α-cristobalite SiO₂(101) with a single-silanol density of 4.9 nm⁻², band of the bend of OH bonded to B and Hf (mixed with the bend of OH bonded to Hf and Si; the lower in wavenumber of 2 such; one mode per cell) at the reacting site after the step B-O-H* + HfCl4 → B-O-HfCl3* + HCl (earlier: BCl3 binds at O-H and loses Cl as HCl, then H2O replaces the grafted group's Cl with OH, releasing HCl (twice)), 1.6 nm² cell by rev-vdW-DF2 (remark: such values missed their lab check in r2SCAN+rVV10; the product may have lower forms) → harmonic vibrational wavenumber ν̃ 504 cm-1
hydroxylated α-Al2O3(0001), with 15.3 bridging OH per nm², band of the O-H stretch of hydrogen-bonded OH bonded to two Al (the lower in wavenumber of 2 such; one mode per cell) at the reacting site after the step O-H* + Si(nPr)Cl3 → O-Si(nPr)Cl2* + HCl, 1.4 nm² cell by PBEsol (remark: such values missed their lab check in r2SCAN+rVV10; the product may have lower forms) → harmonic vibrational wavenumber ν̃ 3482 cm-1
zircon (ZrSiO₄), complex of a vacancy on the Si sublattice and the H interstitial, charge -3, C1 but nearly Cs symmetry, local vibrational mode: the only one, mainly a stretch of O-H by r²SCAN → ω_harm 3457 cm-1, harmonic frequency with the defect's H replaced by D 2518 cm-1, harmonic wavenumber after ¹⁶O → ¹⁸O isotopic substitution of one oxygen atom 0.98 Å from the defect's hydrogen 3446 cm-1
pristine Ru(0001), band of the bend of CH bonded to two C, Pt and Ru (the highest in wavenumber of 8 such; one mode per cell) at the reacting site after the step Pt(MeCp)Me3 → C9H15Pt* + H* (Pt(MeCp)Me3 dissociates at a C-H bond of the ring's methyl), 1.0 nm² cell by rev-vdW-DF2 (remark: such values missed their lab check in r2SCAN+rVV10; the product may have lower forms) → harmonic vibrational wavenumber ν̃ 1360 cm-1
amorphous Si₃N₄ slab bearing 4.3 NH₂ and 4.3 NH per square nanometer of surface, band of the antisymmetric N-C stretch of CH3 bonded to N (mixed with the rock of CH3 bonded to N; the lower in wavenumber of 2 such; one mode per cell) at the reacting site after the step N-H* + Hf(NMe2)4 → N-Hf(NMe2)3* + HNMe2, 1.2 nm² cell by r²SCAN+rVV10 (remark: such values missed their lab check in r2SCAN+rVV10; one small patch, and a learned potential made the glass; the product may have lower forms) → harmonic vibrational wavenumber ν̃ 1040 cm-1, harmonic wavenumber after deuteration (H → D) 822 cm-1
amorphous InGaZnO₄ with 6.9 OH/nm², band of the bend of OH bonded to In and Zn (the higher in wavenumber of 2 such; one mode per cell) at the reacting site after the step O-H* + O-SiH2(NHtBu)* → (O)2SiH2* + tBuNH2 (earlier: SiH2(NHtBu)2 binds at O-H and loses NHtBu as tBuNH2), 1.2 nm² cell by r²SCAN+rVV10 (remark: such values missed their lab check in r2SCAN+rVV10; one small patch, and a learned potential made the glass; the product may have lower forms) → harmonic vibrational wavenumber ν̃ 839 cm-1, harmonic wavenumber after deuteration (H → D) 624 cm-1
pristine Mo(110), band of the C-C stretch of CH bonded to two C and Mo (mixed with the bend of CH bonded to two C and two Mo; C-C stretch of CH bonded to two C and two Mo; the 2nd highest in wavenumber of 3 such; one mode per cell) at the reacting site after the step C5H5* → C5H4* + H* (earlier: Cp is adsorbed alone), 1.1 nm² cell by r²SCAN+rVV10 (remark: such values missed their lab check in r2SCAN+rVV10; the product may have lower forms) → harmonic vibrational wavenumber ν̃ 1307 cm-1
hydroxylated monoclinic HfO2(-111), with 2.3 terminal OH and 2.3 bridging OH per nm², band of the antisymmetric deformation of CH3 bonded to In (4 modes per cell) at the reacting site after the step O-H* + InMe3 → O-InMe2* + CH4, 1.3 nm² cell by PBEsol (remark: such values missed their lab check in r2SCAN+rVV10; another conformer than in r2SCAN+rVV10; noisy force constants; the product may have lower forms) → intensity-weighted band centre (harmonic) 1391 cm-1
pristine Ir(111), band of the symmetric Ru-C stretch of CH bonded to two C and Ru (one mode per cell) at the reacting site after the step Ru(EtCp)2 → C14H17Ru* + H* (Ru(EtCp)2 dissociates at a C-H bond of an ethyl's CH3), 1.0 nm² cell by rev-vdW-DF2 (remark: such values missed their lab check in r2SCAN+rVV10; the product may have lower forms) → harmonic vibrational wavenumber ν̃ 348 cm-1
2H-WS₂ in P6₃/mmc, No. 194, substitutional C on the S site, 2H polytype, at the measured lattice, charge -2, C3v symmetry, local vibrational mode: the 2nd highest of 3 by HSE06 → ω_harm 629 cm-1
saturated GaN(101̄0) with one Ga–NH₂ bond per topmost Ga and one N–H bond per topmost N, band of the antisymmetric Hf-Cl stretch of Cl bonded to Hf (mixed with the skeletal bend at Ga bonded to four N; one mode per cell) at the reacting site after the step N-H* + HfCl4 → N-HfCl3* + HCl, 1.0 nm² cell by r²SCAN+rVV10 (remark: the product may have lower forms; less sure, as it couples to atoms that were held) → harmonic vibrational wavenumber ν̃ 314 cm-1, harmonic wavenumber after deuteration (H → D) 304 cm-1
otherwise H-saturated Si(110) surface, band of the Si-H stretch of SiH bonded to Ge and two Si (2 modes per cell) at the reacting site after the step Si2H6(g) → Si2H5* + H* (at two bonded surface atoms (bare Si and bare Ge)), 1.3 nm² cell by rev-vdW-DF2 (remark: the product may have lower forms) → intensity-weighted band centre (harmonic) 2068 cm-1